Calculated properties

Task: estimate the r2SCAN result for Ge6SiC (R3m).
Answer: density of states within about 0.2 eV of the Fermi level 0.059 states/eV per atom

Q: What does N12 give for the monoclinic Ag1 Ca2 Ga1 N1 (0 0 1) surface (P2_1/m, #11) (d_slab = 7.4 Å)?
A: The density of states within about 0.2 eV of the Fermi level is 0.342 states/eV per atom.

Task: estimate the PBEsol result for a thin film exposing the (100) face of C2 Ta1 V1 (t ≈ 13 Å, outermost V atoms replaced with W).
Answer: density of states within about 0.2 eV of the Fermi level 0.464 states/eV per atom

Q: What does r2SCAN give for the tetragonal Mo4 Sc3 (1 0 0) surface (I4/mmm, #139) (d_slab = 4.8 Å)?
A: The density of states within about 0.2 eV of the Fermi level is 1.421 states/eV per atom.

Task: estimate the r2SCAN result for the tetragonal Ga1 Ge2 Sb1 (1 1 0) surface (I-42d, #122) (d_slab = 8.4 Å).
Answer: density of states within about 0.2 eV of the Fermi level 0.119 states/eV per atom

Task: estimate the HSE06 result for the orthorhombic Rh2 Ta1 (0 0 1) surface (Pnma, #62) (d_slab = 4.1 Å).
Answer: density of states within about 0.2 eV of the Fermi level 0.461 states/eV per atom

Q: What does PBEsol give for the cubic Cr1 Ir1 Si1 V1 (1 1 0) surface (F-43m, #216) (d_slab = 6.2 Å) (remark: doubtful)?
A: The density of states within about 0.2 eV of the Fermi level is 0.704 states/eV per atom, the spin polarisation near the Fermi level is -14.84 % and the largest spin moment on one atom is 2.308 μB.

Q: What does HSEsol give for the cubic Ba1 Ni1 Sb1 (1 1 0) surface (P2_13, #198) (d_slab = 9.7 Å)?
A: The density of states within about 0.2 eV of the Fermi level is 0.367 states/eV per atom.